[DFT-r2SCAN] Sc1 Si1 Tc2 [Fm-3m, No. 225]: maximum on-site magnetic moment = 0.66 μB, saturation magnetization = 0.35 T, magnitude of the spin polarization at the Fermi level = 8 %, energy of the lowest non-ferromagnetic order relative to the ferromagnetic state = 13 meV per magnetic atom
[DFT-r2SCAN] Sc1 Si1 Ti1 [P4/nmm, No. 129]: E_f = -0.74 eV/atom
[PBE force theorem, Monte Carlo] Cr2 O5 V1 [Cc, No. 9], transition: Curie: Curie temperature from the magnetic force theorem = 207 K
[DFT-HSE06] Ba1 Co2 O5 Y1 [P4/nmm, No. 129]: maximum on-site magnetic moment = 2.83 μB, saturation magnetization = 0.10 T, energy of the lowest non-ferromagnetic order relative to the ferromagnetic state = -143 meV per magnetic atom
[DFT-r2SCAN] Na1 O6 V1 W1 [P3, No. 143]: density = 5.24 g/cm^3, energy relative to competing phases = 39 meV per atom, E_coh per atom = 5.80 eV/atom
[an optimally tuned hybrid with spin-orbit coupling] Ag1 S1 Tl1 [Pnma, No. 62]: calculated VBM–CBM gap = 1.20 eV
[DFT-r2SCAN] F4 Hf1 [Pnma, No. 62]: net magnetic moment μ = 0.00 μ_B/atom
[DFT-r2SCAN] In1 O8 Se2 Tl1 [P321, No. 150]: E_f = -0.99 eV/atom
[DFT-PBE] PbNi2F6 [Fm-3m]: volume per atom = 14.1 Å^3/atom
[DFT-r2SCAN] Hg1 K2 S1 [Fm-3m, No. 225]: net magnetic moment μ = 0.00 μ_B/atom
[DFT-r2SCAN] In5 Pt11 [P2/m, No. 10]: density = 17.08 g/cm^3, energy relative to competing phases = 18 meV per atom, E_coh per atom = 5.13 eV/atom, N(EF) = 0.44 per eV per atom
[DFT-PBE] Pb1 Sc1 Ti1 [I4/mmm, No. 139]: calculated VBM–CBM gap = 0.00 eV